Calculated properties

## SnGeBi4Te8, sheet
SCAN results
remark: doubtful
electron affinity: 4.80 eV

## Al3PAs2 in I-4m2
SCAN results
remark: doubtful
mean electron mass: 0.32 electron masses

## LaRu3Si2 in P6/mmm, started as P6/mmm
DFT (PBEsol) results
energy of formation: -0.63 eV per atom

## titanium orthosilicate in Pmma, +2.25% biaxial strain in the (001) plane
PW91 results
mean electron mass: 1.38 electron masses